DFT results

CoNiMn2 (P4/mmm) was studied in DFT-PBEsol, where its net spin moment equals 2.17 μB per atom.